First-principles data

- NF3 adsorbed on amorphous Al2O3 with 7.2 F per nm², adsorbed as the whole molecule, 0.90 per square nanometre: r2SCAN+rVV10 (remark: partly dissociated, with a bond stretched by over 18%; one small patch, and a learned potential made the glass; the surface is metastable, as it has a lower form; at best metastable, as a reacted form is lower in r2SCAN+rVV10) shortest bond from adsorbate F to surface Al 1.93 Å, largest change in F-N bond length on adsorption 0.309 Å